compound  method  remark  work function of the parted electrode [eV]  unrelaxed work of separation [J/m²]
largely disordered La3Ir on an amorphous zirconia substrate, with 2 O/nm² at the interface  DFT-r2SCAN  a learned potential made the glass  2.703  4.308